Compound & System & Method & Remark & Quadrupole coupling C_Q of ¹⁷O [MHz] \\
\hline
low-density amorphous InGaZnO4 (4.75 g/cm³) & O atom (bonded to 1 In, 1 Ga and 1 Zn; 2.87 Å from the defect) at an O vacancy holding two H (charge 0; as two H on metals; the missing O was bonded to 2 In and 1 Ga; nearest metals Ga at 1.9 Å, In at 2.3 Å, In at 2.3 Å, In at 3.5 Å and Zn at 4.0 Å) & HSE06 on r2SCAN geometries & such values missed their lab check; a learned potential made the glass; the sign means little, as η is near 1 & -5.00 \\